First-principles data

At the harmonic transition-state theory on optB88-vdW//rev-vdW-DF2 level, CH2C(CH)N(ads) → CH2CCH(ads) + N(ads) on Al/Cu-terminated θ-CuAl2(101) (remark: the same calculation in rev-vdW-DF2 missed its lab check on barriers; the surface itself rearranges) shows a log10(kf/s⁻¹) at 200 °C of 4.8, a log10(kf/s⁻¹) at 300 °C of 6.5, a log10(kf/s⁻¹) at 400 °C of 7.6 and a log10 of the site-normalized backward rate constant in s⁻¹ at unit coverages, 300 °C of 4.2. At the ωB97M-V/SMD//B3LYP-D4 level, B–N bond breaking in the BN model cluster B(NH2)2–NHB(NH2)2 by F⁻ in water (plus 3 explicit H2O, etchant conc. 1 M, proceeding associatively) (remark: this method missed its lab check) shows a relative Gibbs energy of the post-reaction complex (25 °C, separated reactants as zero) of 51.3 kJ/mol. At the PBEsol + defect scattering theory level, an added Ta atom in ditantalum silicide (Ta2Si) (space group I4/mcm) (occupying a Si site after displacing its Si atom) (remark: not checked against measurements; less reliable, as a host atom has left its site; spin-orbit coupling would change it) shows a Tr(Δρ0)/(3c) (c → 0) of 84.0 μΩ cm per at.%. According to r²SCAN+rVV10 with HSE06 band edges, interstitial Ni in α-As2Te3 (space group C2/m) (in the growth that favours it most, with chemical potentials relative to the elements of -0.86 eV for Ni) (remark: a lower state may be missing; not checked against measurements) has a formation energy in the +2 charge state with the Fermi level at the valence band maximum of 1.02 eV, a formation energy in the +1 charge state with the Fermi level at the valence band maximum of 1.07 eV, a formation energy in the 0 charge state with the Fermi level at the valence band maximum of 1.04 eV and a defect formation energy at mid-gap of 1.04 eV. At the G0W0@ωB97X-D3(BJ)//ωB97X-D3(BJ) level, gaseous GaCl2(NEtMe) (name: dichloro(ethylmethylamido)gallium) (remark: not checked against measurements) shows a negative of the energy of occupied level 20 relative to vacuum, counted from the highest, degenerate levels grouped of 27.3 eV and a negative of the energy of occupied level 21 relative to vacuum, counted from the highest, degenerate levels grouped of 28.2 eV. According to LAK on r²SCAN geometries, a Ga atom (bonded to 5 O at 1.84 to 2.11 Å) in amorphous In-Ga-Zn-O (In:Ga:Zn = 2:3:1) (quenched, defect-free, sample ID 5) (remark: such values missed their lab check; a learned potential made the glass; the sign means little, as η is near 1) has a ⁷¹Ga QCC (C_Q) of 6.1 MHz. At the DD-r²SCAN level, F on O's site next to La on Al's site in alpha-Al2O3 (space group R-3c) (in its lowest form at each charge) (remark: not checked against measurements) shows a ΔV_rel (q = +1, EF = EV) of 19.1 Å^3, an Ω_rel for q = +1 with EF at the conduction-band minimum of 27.1 Å^3, a change in formation energy per unit tensile biaxial strain in the (001) plane for charge state +1 with the Fermi level at the valence band maximum of -587 meV/%, a dE_f/dε for uniaxial stress ∥ [100] (ε > 0 in tension, q = +1, EF = E_VBM, min. over orientations) of -216 meV/% and a formation energy change per unit tensile strain under [100] uniaxial stress, highest value over orientations, q = +1, EF at the valence band maximum of -193 meV/%. According to r²SCAN, zirconium at the Σ9 (221)[1-10] symmetric tilt grain boundary in fcc rhodium (segregation site: most open Rh, boundary area per solute atom = 0.87 nm²) (remark: this method missed its lab check) has a solute segregation energy, referenced to a substitutional site in bulk Rh (negative values favour segregation) of -0.41 eV.